Computed values

When the etch step (*Si)3SiH + HF(g) + H2O(g) → (*Si)2SiHF + *SiH + H2O(g) (HF breaking the Si-Si back bond, with H2O as the proton's relay) on Si(111) with one H on each top Si atom (1.15 nm² cell) is calculated with r2SCAN+rVV10, the lower-bound estimate of the imaginary harmonic frequency at the transition state is 1072 cm^-1.